## cubic CoSi (P213, No. 198), oxygen displaced off-center from the silicon lattice site
RPBE + defect scattering theory results
remark: not checked against measurements; only the initial slope, as a whole at.% may add far less; it's magnetic in only some functionals
Δρ0/c in the dilute limit: 985 μΩ cm per at.%